Within PBEsol, Zr substituting for Ta in Ta4Mo5 (I4/mmm) (1 in 12) is found to have an energy of substitution of 0.52 eV.

Experimentally, Nb (Im-3m) has a mean surface energy of 2.21 J/m² (at melting point, in vacuum, zero creep). Nb(111) surface (Fd-3m, #227) (11.0 Å thick film) was studied in r2SCAN+SOC, where its E_surf equals 2.50 J/m^2.

MgIn8 (I4/mmm, #139) was studied in PET-OMAD-S (machine-learned potential) (remark: doubtful: it relaxed to a cell whose proportions differ from the given one's by over 8%), where its compression modulus equals 42 GPa.

Within r2SCAN, Zn(Au) in RbKAuSb (Amm2, #38) (sublattice concentration 1/8) is found to have an a of 6.818 Å, a b of 10.78 Å, a unit-cell parameter c of 7.916 Å, an average distance from the dopant site to its 2 nearest neighbors of 2.557 Å and a ΔV_atom/V_atom of 0.633 %.

Within LDA, Pb(Ta) in 1T-TaS2 (25% Pb substitution) is found to have a DOS within ~0.4 eV of EF of 0.310 states/eV per atom.

Within r2SCAN, LiAuP2 (C2/m) is found to have a formation energy of -0.40 eV atom⁻¹.

SrBi2O6(10-11) surface (P6_3/mcm, #193) (6.6 Å thick film) was studied in rev-vdW-DF2, where its electron affinity χ equals 6.08 eV.

Within HSE06, RuCo2Ni(11-20) surface (R3m, #160) (7.6 Å thick film) (remark: doubtful: it includes the strain energy of another functional's geometry) is found to have an E_surf of 1.98 J/m^2.